Ta4SbSe in Cmmm / r2SCAN meta-GGA / calculated density 11.37 g/cm^3 / E_coh 6.47 eV/atom / electronic DOS g(E_F) 0.352 per eV per atom
SrNi2Pt3 in P6/mmm / r2SCAN meta-GGA / magnetization M 0.0 μB per atom
BaPbScTaO6 in R3m / r2SCAN meta-GGA / high-frequency dielectric constant ε_∞ (r2SCAN) 5.18
K2NaSrCaY3Mn4O16 in P-1 / r2SCAN meta-GGA / bulk modulus B 130 GPa
Y2MgAs2Te in P4/nmm / r2SCAN+rVV10 / volume per atom 25 A^3/atom
BiAsO4 in I4_1/amd / r2SCAN meta-GGA / electron effective mass m* 1.35 m0
KSc2V4Si8O24 in C2/m / r2SCAN meta-GGA / magnetization M 0.0 μB per atom
6H-GaAs, H_i / r2SCAN meta-GGA / E_b of one added H atom -1.92 eV / partial atomic volume of a single added H atom 5.6 Å³ / change in total magnetic moment of the cell on adding one H atom 0.00 μ_B
GaF3 in R-3c, (01-12) surface plane, against: GaAs / HSE06, as a correction to r2SCAN+rVV10 (remark: about 1.1 eV less on a face of like energy) / HSE06 ionization potential 13.35 eV / HSE06 electron affinity 5.95 eV
NbCl4 in C2/m / G0W0@r2SCAN (with r2SCAN's spin-orbit coupling added) / calculated lowest direct energy gap at the G0W0 level including spin–orbit interaction 2.58 eV / calculated difference between the direct and fundamental band gaps (G0W0+SOC) 0.03 eV
MgBe10C4N2 in R-3m / r2SCAN meta-GGA / volume per atom 7 A^3/atom
NiCd2 in Fd-3m / r2SCAN meta-GGA / formation enthalpy 0.0 eV/atom
beta-CuSCN in R3m / r2SCAN meta-GGA (remark: no self-trapped carrier was found) / hole self-trapping energy 0.00 eV
Rb2PtTe2 in Immm / r2SCAN+rVV10 / formation enthalpy -0.9 eV/atom
SrLaPSe in P4/mmm / HSE06 hybrid DFT / magnetization M 0.0 μB per atom
Li3Ti3Mo4Si4N16 in P-3m1 / r2SCAN meta-GGA / magnetization M 0.0 μB per atom
BiO2 in Pnna / HSE06 hybrid DFT / calculated smallest direct gap 2.36 eV / calculated density 9.01 g/cm^3 / E_hull (compound itself excluded from the hull) 25 meV/atom [experiment: BiO2 (monoclinic, C2/c): optical gap = 2.0 eV (powder, UV-Vis diffuse reflectance)]
Zn13VO14 in P3 / r2SCAN meta-GGA / shear modulus μ 40 GPa / modulus of elasticity in tension 109 GPa
Pd3Te2 in R32 / GGA-PBEsol / magnetization M 0.0 μB per atom
Cs2TlBiS3 in Pnma / r2SCAN+rVV10 / area-averaged γ of the equilibrium crystal shape (ECS) 0.23 J/m^2 / Wulff shape flatness 1.05 / elongation of the equilibrium crystal habit 1.02 / sphericity of the equilibrium crystal shape 0.96 / E_f of a 5 nm nanoparticle -0.790 eV/atom
MgBeSiC2 in P3m1 / HSE06+D3 / calculated smallest direct gap 4.12 eV / calculated density 3.12 g/cm^3 / E_hull (compound itself excluded from the hull) 38 meV/atom
Ba7I2F12 in P-6 / DD-r2SCANH with spin-orbit coupling / lowest direct band-to-band transition energy minus band gap in DD-r2SCANH 0.00 eV
Zr4Se7S in P3m1 / r2SCAN+rVV10 / magnetization M 0.0 μB per atom
V3O in C2/m, (40-1) surface plane / GGA-PBEsol / surface energy σ 2.6 J/m^2